DFT results

* ScZrFeCu (space group F-43m): r²SCAN reflectance at a wavelength of 450 nm 41 %, reflectance at a wavelength of 550 nm 46 %, reflectance at a wavelength of 633 nm 55 %, reflectance at a wavelength of 650 nm 56 %
* BiF3 (space group Cmcm): r²SCAN hole effective mass along c 2.1 mₑ, effective hole mass parallel to a 4.4 mₑ, effective mass of holes in the b direction 5.6 mₑ